Simulation summary

Mo₅Si₃ (I4/mcm), off-stoichiometric, +0.2 at.% Mo by r2SCAN + transition-state theory with r2SCAN vibrations (remark: this method missed its lab check on diffusion in compounds; a lower path may exist) → Ea of Si net-transport diffusivity (not tracer) at 300 °C, ∥ c 1.80 eV, log₁₀ of the c-axis Si diffusivity for net mass transport (not the tracer diffusivity) in cm²/s at 100 °C -28.0, log₁₀ of the c-axis Si diffusivity for net mass transport (not the tracer diffusivity) in cm²/s at 300 °C -19.6, log₁₀ of the c-axis Si diffusivity for net mass transport (not the tracer diffusivity) in cm²/s at 400 °C -17.2, pre-exponential factor of the net-transport (non-tracer) diffusion coefficient of Si along the c axis 0.0002 cm²/s, activation volume ΔV* of the net-transport diffusion coefficient of Si along c (not the tracer coefficient) 0.58 atomic volumes
wz-AlN with a cation-site Yb concentration of 33.3%, single-domain, fully relaxed Al₃₂Yb₁₆N₄₈ supercell, one special quasi-random structure by r2SCAN+rVV10 (remark: this method missed its lab check) → piezoelectric strain coefficient d33 17.8 pm/V, piezoelectric strain coefficient d31 -7.3 pm/V, piezoelectric strain coefficient d15 -3.9 pm/V, effective thin-film piezoelectric constant d33,f, clamped in plane, along c 9.62 pm/V
AlH₃Cl* + ScCl₂* -> AlH₂Cl* + ScHCl₂* on Al/Sc-terminated Al₃Sc (111) by harmonic transition-state theory on r2SCAN+rVV10//rev-vdW-DF2 (remark: the same calculation in rev-vdW-DF2 missed its lab check on barriers; the barrier may be too low, as DFT didn't follow the whole path) → log10 of the reverse rate constant in s⁻¹ at 300 °C, per site at unit coverages 9.6
clean (1̄11) surface of monoclinic ZrO₂, ordered monolayer of the amine C18H39N (R-NH2 → RNH2*, R = octadecyl), 4.51 × 10¹⁴ molecules/cm², 2 per cell by rev-vdW-DF2 → total number of gauche linkages in the tails 0 per cell, average number of bonds formed with the substrate 1 per molecule, mean d(N_mol–Zr_surf) 2.48 angstrom
reaction Co(Me-amd)* + H* → Co* + HMe-amd* on Si-terminated CoSi2(111), HMe-amd: N,N'-dimethylacetamidine, Me-amd: N,N'-dimethylacetamidinate by RPBE//rev-vdW-DF2 (remark: only an estimate, as no saddle converged) → activation barrier from reactants adsorbed at infinite separation 0.97 eV
AsGeSe (Pnna), Ruᵢ center by r2SCAN+rVV10 (remark: the spin is unsure; a lower state may be missing) → number of unpaired electrons (q = +2) 0.0, number of unpaired electrons (q = +1) 1, number of unpaired electrons (q = 0) 0.0, number of unpaired electrons (q = -1) 1, number of unpaired electrons (q = -3) 1, local magnetic moment on the Ru atom in charge state +1, within its PAW sphere 0.26 Bohr magnetons
the gas-phase ion-pair formation e⁻ + SiH2FCl → SiH2Cl⁺ + F⁻ + e⁻ by PBE0-D3(BJ)//ωB97X-D3(BJ) (remark: not checked against measurements) → thermochemical reaction threshold ΔE(0 K) 11.08 eV
interstitial H near the interface of Al2O3 on GaN(0001), 5.1 Å into the amorphous Al2O3 from interface 1, the Ga face, (0001), of GaN against Al2O3, bonded to 1 O at charge +1, bonded to 1 Al at charge -1 by hybrid DFT (HSE06) (remark: one site in one model; the H stays a proton, with its electrons on the stack's own atoms) → net spin magnetic moment in charge state 0 1 Bohr magnetons, shortest interatomic distance from the H atom to a bonded neighbour, O, charge state 0 1.03 angstrom, IAO-based partial atomic charge on H at total charge 0 0.30 e, peak single-atom spin from Hirshfeld population analysis, on Al, in the 0 charge state 0.31 Bohr magnetons